DFT results

When substitutional Cu on the Al site (Cu_Al) (site 1 of 2) in D022 titanium trialuminide (1 in 27) is calculated with PET-OMat-S (machine-learned potential), the substitution energy is 0.87 eV.